First-principles data

With rev-vdW-DF2//r2SCAN+rVV10, we obtain for SiF4 on amorphous Al2O3 (7.2 F per nm²) (coverage 0.90 per nm², intact) (remark: not checked against measurements; one small patch, and a learned potential made the glass; the surface is metastable, as it has a lower form; at best metastable, as a reacted form is lower in r2SCAN+rVV10; a bond of the surface opens) an adsorbate binding energy Eb (more negative = stronger binding) of -0.85 eV. With ωB97M-V//r2SCAN+rVV10, we obtain for thiophene adsorbed on amorphous HfO2 with 6.7 OH per nm² (coverage 0.84 per nm², intact) (remark: not checked against measurements; one small patch, and a learned potential made the glass) an adsorbate binding energy Eb (more negative = stronger binding) of -0.86 eV. With ωB97M-V//r2SCAN+rVV10, we obtain for W(CO)6 adsorbed on clean Ge(100)-(2×2), primitive cell, buckled dimers (coverage 0.78 per nm², intact) (remark: the same calculation in r2SCAN+rVV10 missed its lab check; at best metastable, as a reacted form is lower in r2SCAN+rVV10) an adsorbate binding energy Eb (more negative = stronger binding) of -0.60 eV. Calculations on AlMe2Cl adsorbed on bare CoSi2(111), ending in a Si-Co-Si trilayer (coverage 0.91 per nm², intact) with rev-vdW-DF2 (remark: not checked against measurements; counts from the monomer, though the vapour can be largely dimers; at best metastable, as a reacted form is lower in r2SCAN+rVV10) yield an adsorbate binding energy Eb (more negative = stronger binding) of -1.17 eV.